Bi2Sn2Te5 (P-3m1) (at 300 K) was studied in r2SCAN+rVV10, where its median group velocity of heat-carrying phonons along the direction of highest thermal conductivity equals 0.91 km/s and its κ-weighted median phonon lifetime for transport along the most conductive direction equals 11 ps.